Computed values

| Compound | Symmetry | Functional | Result |
|---|---|---|---|
| AgBa2WO6 | C2/m | r2SCAN | ρ 7.47 g/cc; decomposition energy (negative if stable) 42 meV atom⁻¹; atomisation energy per atom 5.55 eV/atom |
| Cu2 Mg1 Os1 Zr2 | P3̄m1, #164 | r2SCAN | formation enthalpy -0.3 eV/atom |